First-principles data

Task: estimate the HSE06 ΔSCF on r2SCAN+rVV10 geometries result for a Cl atom (bonded to Hf of the surface) of reacted HCl (split into Cl (on Hf) and H (on O)) on amorphous HfO₂ with 6.7 OH groups/nm² (at a coverage of 0.84/nm²) (remark: not checked against measurements; one small patch, and a learned potential made the glass; other products may be lower).
Answer: Cl 2p3/2 core-level shift with respect to H-bound Cl in gaseous HCl -4.37 eV

Task: estimate the HSE06 ΔSCF on r2SCAN+rVV10 geometries result for a Cl atom (bonded to Si of the surface) of reacted Cl2 (split into CH3Cl (with CH3 from the slab, with no bond to the surface) and Cl (on Si)) on a-SiO₂ with CH₃ bonded to surface Si at 4.1 groups/nm² (at a coverage of 0.69/nm²) (remark: not checked against measurements; one small patch, and a learned potential made the glass; other products may be lower).
Answer: ΔEB(Cl 2p3/2) relative to Cl-bound Cl in Cl₂ gas -2.48 eV

Task: estimate the PBEsol ΔSCF on r2SCAN+rVV10 geometries result for a Cl atom (bonded to Al of the surface) of reacted AlMe2Cl (split into C2H6Al (on Al and O) and Cl (on Al)) on clean amorphous Al₂O₃ surface (at a coverage of 0.90/nm²) (remark: not checked against measurements; one small patch, and a learned potential made the glass; other products may be lower).
Answer: core-level Cl 2p3/2 binding-energy shift (relative to Cl bonded to Al in gaseous AlMe2Cl) -1.01 eV

Q: What does r2SCAN ΔSCF on r2SCAN+rVV10 geometries give for a Cl atom (in Cl2In; bonded to In, and to Ir of the surface) of reacted InCl3 (split into Cl2In (on Ir) and Cl (on Ir)) on bare Ir(111) surface (at a coverage of 0.98/nm²) (remark: not checked against measurements; other products may be lower)?
A: The Cl 2p3/2 core-level shift (CLS) from Cl bound to In in gas-phase InCl₃ after conversion to the vacuum scale by adding the adsorbate-free surface's work function is -2.67 eV, the Cl 2p3/2 initial-state shift vs. In-bound Cl in InCl₃(g), adsorbate-free surface work function added is 0.21 eV and the Cl 2p3/2 core-level shift minus its initial-state part, both relative to Cl bonded to In in gas-phase InCl₃ and with the adsorbate-free surface work function added is -2.88 eV.

Q: What does PBEsol ΔSCF on r2SCAN+rVV10 geometries give for a Cl atom (bonded to Al; accepting an H bond from N; one of 2 alike) of intact adsorbed AlMeCl2 on (0001) surface of β-Si₃N₄ with NH₂ and NH coverages of 6.0 and 6.0 nm⁻² (at a coverage of 0.67/nm²) (remark: not checked against measurements)?
A: The core-level Cl 2p3/2 binding-energy shift (relative to Cl bonded to Al in gaseous AlMeCl2) is -2.98 eV.

Task: estimate the PBEsol ΔSCF on r2SCAN+rVV10 geometries result for a Cl atom (in Cl3Hf; bonded to Hf, and to Ru of the surface) of reacted HfCl4 (split into Cl3Hf (on Al and Ru) and Cl (on Al and Ru)) on clean (110)-oriented RuAl surface (at a coverage of 1.00/nm²) (remark: not checked against measurements; other products may be lower).
Answer: Cl 2p3/2 core-level shift (CLS) from Cl bound to Hf in gas-phase HfCl₄ after conversion to the vacuum scale by adding the adsorbate-free surface's work function -2.35 eV

Task: estimate the r2SCAN ΔSCF on r2SCAN+rVV10 geometries result for a Cl atom (bonded to H, and to Ru of the surface) of intact adsorbed HCl on bare Ru(0001) surface (at a coverage of 0.99/nm²) (remark: not checked against measurements; at best metastable, as a reacted form is lower).
Answer: Cl 2p3/2 core-level shift (CLS) from Cl bound to H in gas-phase HCl after conversion to the vacuum scale by adding the adsorbate-free surface's work function -1.86 eV, Cl 2p3/2 initial-state shift vs. H-bound Cl in HCl(g), adsorbate-free surface work function added 1.87 eV and Cl 2p3/2 core-level shift minus its initial-state part, both relative to Cl bonded to H in gas-phase HCl and with the adsorbate-free surface work function added -3.73 eV

Q: What does HSE06 ΔSCF on r2SCAN+rVV10 geometries give for a Cl atom (bonded to Si, and to Mg of the surface; one of 4 alike) of intact adsorbed SiCl4 on clean (100)-oriented MgO surface (at a coverage of 0.71/nm²) (remark: not checked against measurements; a bond of the surface opens)?
A: The Cl 2p3/2 core-level shift with respect to Si-bound Cl in gaseous SiCl₄ is -2.89 eV.

Q: What does HSE06 ΔSCF on r2SCAN+rVV10 geometries give for a Cl atom (in Cl2P; bonded to P; one of 2 alike) of reacted PCl3 (split into Cl2P (on Si) and Cl (on Si)) on Si(100)-(2×1) with the dangling bond of every dimer atom saturated by one H (at a coverage of 0.85/nm²) (remark: not checked against measurements; other products may be lower)?
A: The Cl 2p3/2 core-level shift with respect to P-bound Cl in gaseous PCl₃ is -2.26 eV.

Task: estimate the PBEsol ΔSCF on r2SCAN+rVV10 geometries result for a Cl atom (bonded to 3 Cu of the surface; one of 2 alike) of reacted InCl3 (split into ClIn (on Cu) and 2 × Cl (on Cu)) on bare Cu(111) surface (at a coverage of 1.14/nm²) (remark: not checked against measurements; other products may be lower).
Answer: Cl 2p3/2 core-level shift (CLS) from Cl bound to In in gas-phase InCl₃ after conversion to the vacuum scale by adding the adsorbate-free surface's work function -2.69 eV

Q: What does PBEsol ΔSCF on r2SCAN+rVV10 geometries give for a Cl atom (bonded to 3 Mo of the surface; one of 2 alike) of reacted BCl3 (split into BCl (on Mo) and 2 × Cl (on Mo)) on bare Mo(110) surface (at a coverage of 0.89/nm²) (remark: not checked against measurements; other products may be lower)?
A: The Cl 2p3/2 core-level shift (CLS) from Cl bound to B in gas-phase BCl₃ after conversion to the vacuum scale by adding the adsorbate-free surface's work function is -2.68 eV.

Q: What does PBEsol ΔSCF on r2SCAN+rVV10 geometries give for a Cl atom (in Cl4W; bonded to W, and to Ni of the surface; one of 2 alike) of reacted WCl6 (split into Cl4W (on Ni and Si) and 2 × Cl (on Si)) on clean NiSi(010) (Pnma setting, b the shortest axis) (at a coverage of 0.89/nm²) (remark: not checked against measurements; the thin slab distorts; the surface is metastable, as it has a lower form; other products may be lower)?
A: The Cl 2p3/2 core-level shift (CLS) from Cl bound to W in gas-phase WCl₆ after conversion to the vacuum scale by adding the adsorbate-free surface's work function is -2.42 eV.

Q: What does r2SCAN ΔSCF on r2SCAN+rVV10 geometries give for a Cl atom (bonded to S; one of 2 alike) of intact adsorbed SOCl2 on bare Rh(111) surface (at a coverage of 1.01/nm²) (remark: not checked against measurements; at best metastable, as a reacted form is lower)?
A: The Cl 2p3/2 core-level shift (CLS) from Cl bound to S in gas-phase SOCl₂ after conversion to the vacuum scale by adding the adsorbate-free surface's work function is -3.74 eV, the Cl 2p3/2 initial-state shift vs. S-bound Cl in SOCl₂(g), adsorbate-free surface work function added is -0.38 eV and the Cl 2p3/2 core-level shift minus its initial-state part, both relative to Cl bonded to S in gas-phase SOCl₂ and with the adsorbate-free surface work function added is -3.36 eV.

Q: What does r2SCAN ΔSCF on r2SCAN+rVV10 geometries give for a Cl atom (bonded to 3 Pt of the surface; one of 2 alike) of the adsorbed product of the step MoO2Cl* → MoO2* + Cl* (earlier: MoO2Cl2 dissociates at its bond to Cl) on bare Pt(111) (coverage 0.94 per nm²) (remark: not checked against measurements; the program warned about the relaxation's electronic state; the product may have lower forms)?
A: The Cl 2p3/2 core-level shift (CLS) from Cl bound to Mo in gas-phase MoO₂Cl₂ after conversion to the vacuum scale by adding the adsorbate-free surface's work function is -2.44 eV, the Cl 2p3/2 initial-state shift vs. Mo-bound Cl in MoO₂Cl₂(g), adsorbate-free surface work function added is 1.01 eV and the Cl 2p3/2 core-level shift minus its initial-state part, both relative to Cl bonded to Mo in gas-phase MoO₂Cl₂ and with the adsorbate-free surface work function added is -3.45 eV.

Task: estimate the r2SCAN ΔSCF on r2SCAN+rVV10 geometries result for a Cl atom (bonded to Mo) of intact adsorbed MoO2Cl2 on amorphous InGaZnO₄ with 6.9 OH groups/nm² (at a coverage of 0.86/nm²) (remark: not checked against measurements; one small patch, and a learned potential made the glass; the surface is metastable, as it has a lower form; partly dissociated, with a bond stretched by over 18%; at best metastable, as a reacted form is lower; a bond of the surface opens).
Answer: Cl 2p3/2 core-level shift with respect to Mo-bound Cl in gaseous MoO₂Cl₂ -3.06 eV, initial-state term of ΔEB(Cl 2p3/2) relative to Cl attached to Mo in MoO₂Cl₂ gas -1.83 eV and electronic relaxation part of the chlorine 2p3/2 XPS shift, referenced to Cl attached to Mo in MoO₂Cl₂ vapour -1.23 eV

Q: What does RPBE ΔSCF on r2SCAN+rVV10 geometries give for a Cl atom (bonded to Hf; one of 2 alike) of intact adsorbed HfCl4 on bare Al(111) surface (at a coverage of 0.91/nm²) (remark: not checked against measurements)?
A: The Cl 2p3/2 core-level shift (CLS) from Cl bound to Hf in gas-phase HfCl₄ after conversion to the vacuum scale by adding the adsorbate-free surface's work function is -3.45 eV.